[SevenNet-l3i5 (machine-learned potential)] tetragonal ScMnGe (P4/nmm, #129): E_f = -0.60 eV atom⁻¹
[r2SCAN meta-GGA] ZrMoSi (Pnma), +2% biaxial strain in the (100) plane: a-axis lattice constant = 6.875 Å, b-axis lattice constant = 3.596 Å, unit-cell parameter c = 8.383 Å, theoretical density = 6.899 g cm⁻³, ⟨d_NN⟩ = 2.621 Å, shortest bond length from Zr to its first coordination sphere = 2.752 Å
[GGA-PBEsol] monoclinic C4H14Br2CoN2O6 (P21/c, #14): isotropic shear modulus μ (Hill approximation) = 7.12 GPa, VRH Young's modulus = 18.15 GPa, maximum atom-resolved spin moment = 2.521 μ_B, Voigt-Reuss-Hill Poisson ratio ν_VRH = 0.274, speed of sound (longitudinal, polycrystalline) = 3.254 km/s, polycrystalline shear wave velocity = 1.815 km/s
[mBEEF] orthorhombic TiPd3Si5 (Imm2, #44): DOS within ~0.2 eV of E_F = 0.341 states/eV per atom
[GGA-PBEsol] triclinic GaAlSTeSe (P1, #1), -0.5% (100) biaxial strain: conduction-band effective mass = 0.25 mₑ
[PET-MAD-S 1.6 (machine-learned potential)] rhombohedral HgZn3S3Te (R3m, #160): mean atomic volume = 23.0 Å³/atom
[PBEsol+DMFT] TiFe2Al (Fm-3m): largest paramagnetic-state d-shell local moment at long times = 0.420 μ_B, maximum instantaneous local moment of a d shell = 1.720 μ_B, mass enhancement m*/m = 1.507
[RPA@r2SCAN] B2NP (Pmn21): E_f = -0.38 eV atom⁻¹
[HSE06 hybrid DFT] Ag2GeS2Te (Cmc21), on the lattice of Ag2SnS2Te: ⟨d_NN⟩ = 2.428 Å, average distance from the Ge site to its 2 nearest neighbors = 2.210 Å
[r2SCAN meta-GGA] cubic Hf4BN3 (Pm-3m, #221): bulk modulus B_0 = 258 GPa
[HSE06 hybrid DFT] tetragonal RbMg4Sb3 (P4/mmm, #123): computed energy band gap = 1.36 eV
[GGA-PBEsol] La2PdCuSi4 (Amm2): DOS within ~0.2 eV of E_F = 0.296 states/eV per atom
[r2SCAN meta-GGA] trigonal CoAg4Cu3 (P3m1, #156): DOS within ~0.2 eV of E_F = 0.381 states/eV per atom, DOS spin polarization near E_F = -27.72 %, maximum atom-resolved spin moment = 2.061 μ_B
[HSE06+D3(BJ)] orthorhombic NbMoSe4 (Pmmn, #59) (remark: doubtful: it includes the strain energy of another functional's geometry): E_f = -0.82 eV atom⁻¹
[r2SCAN+rVV10] SnMoS2Se2 (Pm), at 4 GPa: a-axis lattice constant = 5.459 Å, b-axis lattice constant = 3.475 Å, unit-cell parameter c = 6.570 Å, theoretical density = 5.823 g cm⁻³, ⟨d_NN⟩ = 2.468 Å, shortest bond length from S to its first coordination sphere = 2.287 Å
[HSE06 hybrid DFT] trigonal PbGeSi (P-3m1, #164), +2.4% (0001) biaxial strain: computed energy band gap = 0.00 eV